| crystal | symmetry | case | theory | remark | result |
|---|---|---|---|---|---|
| titanium trialuminide (TiAl3) | I4/mmm | Al vacancy hopping, self-diffusion, rich limits set by the pure elements or spontaneous vacancies, ignoring other compounds | optB86b-vdW on r2SCAN geometries | the same calculation in r2SCAN missed its lab check; an upper bound; diffusion in real samples may be far faster | Q with thermal equilibrium vacancies (Ti-rich limit) 2.60 eV; Q with thermal equilibrium vacancies (Al-rich limit) 3.13 eV |
| reaction Ru(PhEt)(chd)* + O* → Ru(PhEt)* + cyclo[CH(O)CH2CH2CHCHCH]* on Ru(0001) precovered with 7.5 O per nm² | - | 1.59 nm² cell, PhEt: ethylbenzene, chd: 1,3-cyclohexadiene | rev-vdW-DF2 | this method missed its lab check on clean surfaces' barriers; only an estimate, as no saddle converged | Ea relative to separately adsorbed reactants 2.27 eV |
| fluorinated monoclinic HfO2(-111), with 18.3 F per nm² | - | reaction HfCl2* + 2 F* → Hf vacancy + HfF2Cl2(g) at a top Hf atom (originally bonded to already come out onto the surface, 6.3 Å from its site, and has 6 F), in a rebuilt form of the surface, 1.31 nm² cell | ωB97M-V//r2SCAN+rVV10 | not checked against measurements; the surface has many rebuilt forms, and lower ones may exist; the surface is metastable, as it has a lower form | E_des(etch product) 2.88 eV |
| hydroxylated m-HfO2(-111) with terminal and bridging OH coverages of 2.3 and 2.3 nm⁻² | - | C atom (bonded to 2 H, C and S) of intact adsorbed EtSH, coverage 0.76 per nm² | r2SCAN ΔSCF on r2SCAN+rVV10 geometries | not checked against measurements | core-level C 1s binding-energy shift (relative to C bonded to 2 H, C and S in gaseous EtSH) -1.09 eV; initial-state part of the C 1s shift (relative to C bonded to 2 H, C and S in gaseous EtSH) 0.21 eV; final-state (screening) part of the C 1s shift (relative to C bonded to 2 H, C and S in gaseous EtSH) -1.30 eV |
| low-cristobalite SiO2(101) (single-silanol coverage: 4.9 nm⁻²) | - | band of the Mo-O stretch of O bonded to Mo and Si (mixed with the Si-O stretch of O bonded to Mo and Si; one mode per cell) at the reacting site after the step O-MoCl4* + H2O + H2O → O-MoCl3(OH)* + HCl + H2O (earlier: MoCl5 binds at O-H and loses Cl as HCl), 1.6 nm² cell | r2SCAN+rVV10 | such values missed their lab check in r2SCAN+rVV10; the product may have lower forms | harmonic vibrational wavenumber ν̃ 965 cm^-1; harmonic freq. (deuterated, H → D) 965 cm^-1 |
| initially bare (100) surface of TiN after N→O exchange of 2.8 per nm² | - | 0.71 nm² cell | rev-vdW-DF2//r2SCAN+rVV10 | - | vacuum level relative to the Fermi level 3.03 eV; ΔWF vs. unmodified surface -0.15 eV |
| Pt2CuAl | P4/mmm | r2SCAN structure | r2SCAN with spin–orbit coupling | - | average Fermi velocity 7.21 ×10⁵ m/s |
| gas-phase reaction MoCl5 + Si(OOH)(OSiH3)3 → Mo(OOSi(OSiH3)3)Cl4 + HCl | - | second reactant: a molecular model of a hydroperoxide; surface modeled: silica | ωB97X-D3(BJ) | the new group bends back onto the metal, which a surface may not allow | length of the newly formed Mo–O bond in the first product 1.87 Å; first-product Mayer bond order for the newly created Mo–O bond 1.00; charge on Mo in the first product from Hirshfeld population analysis 0.70 e |
| CaCu5-type YCu5 | - | (11-20) top surface, current along [0001], single crystal with fully diffuse surfaces | r2SCAN + a Boltzmann size-effect model | not checked against measurements; its bulk resistivity comes from a calculation that missed its lab check | thin-film resistivity at 295 K and 5 nm thickness 9.52 uOhm cm; thin-film resistivity at 295 K and 10 nm thickness 7.46 uOhm cm; thin-film resistivity at 295 K and 20 nm thickness 6.38 uOhm cm |
| otherwise H-passivated Si(001)-2×1 surface | - | reaction SiHCl3(g) → SiHCl2* + Cl* (dissociative adsorption; SiHCl2 goes to the Sn atom and Cl to the Si atom) at the two atoms of one dimer (bare Si and bare Sn), 2.36 nm² cell | r2SCAN+rVV10 | - | length of the newly formed Si-Sn bond in the product 2.57 Å; length of the newly formed Cl-Si bond in the product 2.08 Å |
| surface reaction MoBr(ads) → Mo(ads) + Br(ads) on tetragonal MoSi2(112) (Si-terminated, O precoverage 12.1 nm⁻²) | - | 1.24 nm² cell | harmonic transition-state theory on rev-vdW-DF2 | this method missed its lab check on clean surfaces' barriers; the surface itself rearranges; the layer rearranges into a higher form than its reference, and a lower one may exist; the layer has a lower arrangement that the search missed; may include a further rebuilding of the surface | log10 of the forward rate constant in s⁻¹ at 200 °C 10.0; log10 of the forward rate constant in s⁻¹ at 300 °C 10.4; log10 of the forward rate constant in s⁻¹ at 400 °C 10.7 |
| amorphous InGaZnO4 | - | Ga atom (bonded to 4 O; to 5 O without the defect; 2.88 Å from the defect) at an O vacancy (charge +2; the missing O was bonded to 1 In, 2 Ga and 1 Zn; nearest metals In at 2.3 Å, Zn at 2.3 Å, Ga at 2.4 Å, Ga at 2.7 Å and Ga at 2.9 Å) | r²SCAN | such values missed their lab check; a learned potential made the glass; includes a lasting rearrangement of the glass | ⁷¹Ga quadrupolar coupling constant C_Q 29.1 MHz; electric-field-gradient (EFG) asymmetry η 0.40 |
| monolayer MoS2 supported by a polar CuGaP2Se6 monolayer | - | 2×2 on 1×1 cells, the polar layer strained to fit, the polar layer's dipole away from MoS2, which lies on its side without the Cu | optB86b-vdW | not checked against measurements | binding energy per area between adjacent layers 20.26 meV/Å^2; vertical distance between the nearest atomic planes of adjacent layers 3.350 Å; electric potential of the vacuum above relative to the vacuum below -0.404 V |
| gas-phase dissociative electron attachment e⁻ + B(CH2Ph)Cl2 → BCl2 + CH2Ph⁻ | - | - | ωB97M-V//ωB97X-D3(BJ) | not checked against measurements | Eth (thermochemical, 0 K) 3.17 eV |
| gaseous MoO2Cl(OiPr) | - | name: chloro(isopropoxo)dioxomolybdenum | binary-encounter-Bethe (BEB) theory on Hartree-Fock orbitals with an ωB97M-V threshold | not checked against measurements; Hartree-Fock's electronic state may differ from DFT's | kiz (Maxwellian, Te = 2 eV) 1.3e-16 m³/s; kiz (Maxwellian, Te = 3 eV) 1.6e-15 m³/s; kiz (Maxwellian, Te = 5 eV) 1.4e-14 m³/s; kiz (Maxwellian, Te = 10 eV) 9.4e-14 m³/s |
| gas-phase reaction Cu(hfac)(N2) → Cu(hfac) + N2 | - | hfac: hexafluoroacetylacetonato | PBE0-D3(BJ) | this method missed its lab check | bond dissociation energy at 298 K (as an enthalpy) 85.7 kJ/mol; molar reaction entropy Δ_rS_m at 298 K and 1 bar 136 J/(mol K) |
| gas-phase BCl2(OSiH3) fragmenting into BCl(OSiH3) and atomic chlorine | - | - | ωB97M-V//ωB97X-D3(BJ) | not checked against measurements | BDE(0 K) 5.22 eV |
| dissociative electron attachment to gas-phase RuHF2 yielding RuHF⁻ + F | - | - | B2GP-PLYP-D3(BJ)//ωB97X-D3(BJ) | not checked against measurements | Eth (thermochemical, 0 K) 2.85 eV |
| Zn monomer on Mo(110) | - | - | transition-state theory on RPBE with r2SCAN+rVV10's prefactor | the same calculation in r2SCAN+rVV10 missed its lab check on barriers | rate constant k_hop(25 °C) per path, easiest direction 1.6e+09 s⁻¹; rate constant k_hop(100 °C) per path, easiest direction 6.5e+09 s⁻¹; rate constant k_hop(250 °C) per path, easiest direction 3.3e+10 s⁻¹; rate constant k_hop(400 °C) per path, easiest direction 8e+10 s⁻¹ |
| electron-impact ion-pair formation from gas-phase P(SH) giving P⁺ + SH⁻ | - | - | B2GP-PLYP-D3(BJ)//ωB97X-D3(BJ) | not checked against measurements; a ground state's spin is unsure | Eth (thermochemical, 0 K) 10.82 eV |
| (40-43) twin boundary in WC-type WC | - | - | LAK + Landauer transport | the same calculation in r2SCAN missed its lab check on pure metals' clean boundaries | Sharvin-corrected specific resistance 7.00 fΩ m²; mean reflection coefficient for electrons 59.4 %; Landauer conductance per unit cross-sectional area 0.08486 ×10¹⁵ S/m² |
| 3C-SiC | F-43m | Sn on Si's site | HSE | - | nearest-neighbour distance dNN of Sn (neighbour: C), charge 0 2.08 Å; off-centre displacement of the Sn atom at charge 0 0.00 Å |
| Pca2₁ HfO2 with Ce on 12.5% of cation sites, the dopants filling neighbouring cation planes one after another along b | - | stress-free, Hf28Ce4O64 cell, uniform polarization reversal with the polar and spacer layers swapping roles | r2SCAN+rVV10 | another path to the same state is lower | transition-state cell volume normalised by the number of cation sites 36.11 Å^3; calculated Eg (at the transition state) 2.41 eV |
| diamond cubic silicon | - | Mn at an interstitial site, charge +2, spin 5/2, about Td symmetry, nucleus: Si with 4 Si at 2.36 to 2.43 Å and 1 Mn at 2.77 Å, 2.77 Å from the atom with the most spin, mean of 6 alike | PBEsol on HSE06 geometries | - | ∫(ρ↑ − ρ↓) dV over the atom's Voronoi cell 0.049 electrons |
| second intermediate in the aqueous cleavage of the Si-N bond of Si(OSi(OH)3)(OH)2-NHSiH3 (a cluster model of nitride with silica on it) by water | - | 3 further explicit waters, in pure water, associative path; at this point: adduct | B3LYP-D4/C-PCM | - | Si–N distance to the leaving group 2.017 Å |
| wurtzite ZnO | P63mc | vacancy of O, net spin 0 μB at charge +2 and 1 μB at charge +1 | DD-r2SCAN | one charge is never the lowest (negative U) | configuration coordinate displacement ΔQ for the +2/+1 transition 6.12 amu^½ Å; peak atomic displacement for the +2/+1 charge-state pair 0.37 Å |
| SiBrI adsorbate on a Si/Ti-terminated (131) slab of C54-type TiSi2 (bulk axes a < b < c) | - | - | r2SCAN+rVV10//rev-vdW-DF2 | the same calculation in rev-vdW-DF2 missed its lab check; a bond is so stretched that an adsorbate may be little more than its pieces; some starts fell apart, so it may be short-lived | ΔE_form (ref. HBr(g), SiH4(g), HI(g), H2(g)) -4.10 eV |
| gaseous GaFBr2⁻ | - | doublet, anion of: dibromofluorogallium | ωB97X-D3(BJ) | - | stockholder (Hirshfeld) charge on Ga 0.16 e; stockholder (Hirshfeld) charge on F -0.40 e; Hirshfeld charge per Br atom -0.38 e; Hirshfeld spin on Ga 0.68; Hirshfeld spin on F 0.06; Hirshfeld spin population ρ_spin of each Br 0.13 |
| amorphous In-Ga-Zn oxide (In:Ga:Zn = 5:1:6) | - | O atom (bonded to 4 In at 2.12 to 2.21 Å), defect-free, quenched sample 2 | HSE06 on r2SCAN geometries | such values missed their lab check; a learned potential made the glass | electric quadrupole coupling constant C_Q of the O-17 nucleus 1.99 MHz |
| zinc blende indium phosphide | - | Ca on the In site, charge -1, no free-carrier scattering | PBEsol (partly with r2SCAN force constants) + T-matrix and Boltzmann transport | the same calculation in r2SCAN missed its lab check on dopants that give free carriers; the defect's scattering is probably a little low | phononic thermal conductivity at 300 K with 1 × 10¹⁷ defects per cubic centimeter 50.7 W/mK; lattice thermal conductivity (LTC) with 1 × 10^18 defects/cm^3 at T = 300 K 47.4 W/mK; 300 K lattice thermal conductivity at a defect density of 1E19 cm-3 34.2 W/mK; κL at 300 K with 1 × 10²⁰ defects/cm³ 17.8 W/mK; κL at 300 K with 1 × 10²¹ defects/cm³ 7.22 W/mK |
| (0001)-cut slab of B4 (wurtzite, P63mc) AlN with 3 cationic layers and vacuum on both sides | - | 2×2 cell, with 1 × (N³⁻ added on the positive face and N³⁻ taken off on the negative face) per 33 Å² cell | r2SCAN+rVV10 | not checked against measurements; unsure, as the film's gap is nearly or fully closed in r2SCAN+rVV10; rough, as the bare film leaves this phase | energy of the modified slab minus that of the bare slab, per pair of charges added to the faces 6.361 eV |
| Rh(C2H5)(PF3)2* dissociation into Rh(PF3)2* and C2H5* on Rh(111) | - | - | r2SCAN+rVV10//rev-vdW-DF2 | the same calculation in rev-vdW-DF2 missed its lab check; the slab's lower magnetic state isn't used | energy barrier for the surface reaction from the adsorbed initial state 0.46 eV |